Simulation summary

When a (110)-oriented surface of V3Ru (Fm-3m) (film thickness 8.4 Å) is calculated with PET-OMAD-S (machine-learned potential), the surface energy is 2.9 J/m². When Rh substituting for Y (Rh_Y) in A-type yttrium sesquioxide (1 of 12 replaced) is calculated with LDA (remark: doubtful: it includes the strain energy of another functional's geometry), the substitution energy is 8.7 eV. We ran OFR2 on Sn substituting for Nb (Sn_Nb) in Cs2AgNbSe4 (Fddd) (1 of 4 replaced) (remark: doubtful: it includes the strain energy of another functional's geometry) and found that its substitution energy is 2.9 eV. When a neutral vacant vanadium site (Va_V) in Ti5VC3 (Cmmm) (supercell of 36 atoms) is calculated with PBEsol, the density of states within about 0.4 eV of the Fermi level is 0.746 states/eV per atom. When a (10-10)-oriented surface of LiYCu2P2 (P-3m1) (film thickness 3.4 Å) is calculated with HSE06 (remark: doubtful: it includes the strain energy of another functional's geometry), the surface energy is 1.5 J/m². We ran PBEsol on the (010) surface of YPd6Zn5 (Cmmm) (18.5 Å film) and found that its surface energy is 1.6 J/m². When Ge substituting for Pt in L12 TiPt3 (Pm-3m) (1 in 24) is calculated with PBEsol, the substitution energy is 1.9 eV. We ran r²SCAN on TaNi2Al3 (P4/mmm) and found that its lattice constant a is 2.862 Å and its lattice constant c is 9.738 Å. When PtPd6Ag (P4/mmm) is calculated with r²SCAN, the lattice constant a is 3.930 Å and the lattice constant c is 7.875 Å. We ran r²SCAN on BaCaPt2Ga2 (C2/m) and found that its calculated band gap is 0.0 eV. We ran HSEsol on Fr2ScInCl6 (Fm-3m) and found that its calculated band gap is 3.9 eV. When Bi substituting for Se (Bi_Se) (site 1 of 3) in ordered Mg0.4Cd0.6Se (I-4m2) (1 of 25 replaced) is calculated with mBEEF, the net spin moment of the cell is 1 μB and the largest spin moment on one atom is 0.266 μB. We ran vdW-DF-C09 on a sheet of Sn2HfF8 and found that its ionization potential is 6.5 eV. We ran HSE12s on LuScC3N6 (R3) and found that its volume is 14 Å³ per atom. When a (100)-oriented surface of TiNi2Si2 (P4/nmm) (film thickness 7.1 Å) is calculated with r²SCAN, the work function is 4.4 eV. When a neutral K vacancy (8-fold site) in K4CdCl6 (R-3c) (44-atom cell) is calculated with HSE06, the net spin moment of the cell is 1 μB and the largest spin moment on one atom is 0.112 μB. We ran MVS on I substituting for Te in Hf2Se3Te (C2/m) (1 in 4) and found that its density of states within about 0.4 eV of the Fermi level is 0.242 states/eV per atom. When Sn substituting for Si (Sn_Si) in Heusler-type trimanganese silicide (1 of 8 replaced) is calculated with r²SCAN (remark: doubtful: the cells may be in different spin or electronic states, so their differences needn't come from the stated change), the lattice constant a is 5.702 Å, the mean distance from the doped site to its 8 nearest neighbours is 2.574 Å and the change in volume per atom is 7.266 %. We ran LDA on a neutral interstitial F atom (F_i) in Hf2ZrTi2S10 (P-3m1) (supercell of 45 atoms) and found that its calculated gap between filled and empty levels is 0.000 eV. When a neutral Se vacancy (site 2 of 4) in Hf4SSe4Te3 (P1) (24-atom cell) is calculated with r2SCAN+D3(BJ), the density of states within about 0.4 eV of the Fermi level is 0.310 states/eV per atom. We ran HSE06 on Ti substituting for Ta (Ti_Ta) (next to 2 Ir and 6 W) in Ta4W3Ir (Pmmm) (1 of 16 replaced) and found that its density of states within about 0.4 eV of the Fermi level is 0.429 states/eV per atom. When Sc4Hf3TiIr6 (Cm) is calculated with r²SCAN, the mean distance from Hf to its 7 nearest neighbours is 2.755 Å and the mean distance from Ti to its 7 nearest neighbours is 2.719 Å. When La6CoSn2 (P-62m) is calculated with PET-OMat-S (machine-learned potential), the volume is 31 Å³ per atom. When the (010) surface of MgZnSe2 (Pmc21) (7.1 Å film) is calculated with MS0, the electron affinity is 3.2 eV.